PBEsol predicts that the band of the antisymmetric C-H stretch of CH2 bonded to two C (mixed with the antisymmetric C-H stretch of CH2 bonded to C and Si; antisymmetric C-H stretch of CH3 bonded to C; one mode per cell) at the reacting site after the step O-H* + O-Si(nPr)Cl2* → (O)2Si(nPr)Cl* + HCl (earlier: Si(nPr)Cl3 binds at O-H and loses Cl as HCl) on amorphous SiO2 with 4.1 OH/nm² (simulation cell of 1.5 nm²) (remark: not checked against measurements; one small patch, and a learned potential made the glass; the product may have lower forms; rough, from few k-points) has an infrared intensity (per cell, summed over both in-plane directions) of 0.6 km/mol.